Computed values

Crystal  System  Method  Remark  Result
gaseous WFCl2  name: dichlorofluorotungsten  G0W0@ωB97X-D3(BJ)//ωB97X-D3(BJ)  not checked against measurements  binding energy of occupied level 1 counted down from the HOMO, degenerate levels counted once 8.7 eV; binding energy of occupied level 2 counted down from the HOMO, degenerate levels counted once 8.7 eV; binding energy of occupied level 3 counted down from the HOMO, degenerate levels counted once 9.7 eV; binding energy of occupied level 4 counted down from the HOMO, degenerate levels counted once 12.5 eV; binding energy of occupied level 5 counted down from the HOMO, degenerate levels counted once 12.9 eV; binding energy of occupied level 6 counted down from the HOMO, degenerate levels counted once 13.3 eV
CH₃C(CH₃)NCCH₃ adsorbed on Al/Cu-terminated θ-CuAl₂(101)  -  r2SCAN+rVV10//rev-vdW-DF2  the same calculation in rev-vdW-DF2 missed its lab check  ΔE_f (vs. CH₄(g), NH₃(g), H₂(g)) 5.16 eV